crystal  theory  remark  adatom adsorption energy, E_ads = E(slab+atom) − E(slab) − E(atom) [eV]
single Cu adatom on the Cu_0.75Ti_0.25 surface alloy on Cu(100) (alloyed in the top layer only)  DFT (PBEsol)  the same calculation in r2SCAN+rVV10 missed its lab check on metal adatoms; the added element's arrangement is assumed  -3.606
homoepitaxial Ru adatom on Ru(10-10)  r2SCAN+rVV10  this method missed its lab check on metal adatoms; functionals disagree on its spin; the slab's magnetism may be an artefact  -5.788
isolated W adatom on W(110) biaxially compressed by 3%  RPBE  the same calculation in r2SCAN+rVV10 missed its lab check on metal adatoms  -6.309